First-principles data

Calculations on orthorhombic caesium lead bromide (Pnma, orthorhombic) with DFT (LDA) yield an energy difference ΔE with respect to the Pm-3m phase of -55.74 meV atom⁻¹.

With DFT-HSE06, we obtain for caesium magnesium fluoride (CsMgF3) (Pm-3m, cubic) (relaxed from P4/mbm) an energy difference ΔE with respect to the Pm-3m phase of 0.00 meV atom⁻¹.

Calculations on B1 uranium monoarsenide with DFT-PBEsol yield an energy difference ΔE with respect to the Pm-3m phase of -106.1 meV atom⁻¹ and a ν (Hill average) of 0.334.

As measured, Ni3Fe (phase not stated) has a Debye temperature of 400 K (calorimetric, approximate value, specific heat). With DFT-r2SCAN, we obtain for intermetallic Ni3Fe (Pmmm, orthorhombic) an energy difference ΔE with respect to the Pm-3m phase of 57.69 meV atom⁻¹, a ν (Hill average) of 0.302, a longitudinal acoustic velocity (polycrystalline average) of 6.138 km/s, a transverse wave speed c_T in a polycrystalline solid of 3.271 km/s and an elastic Debye temperature θ_D of 491.4 K.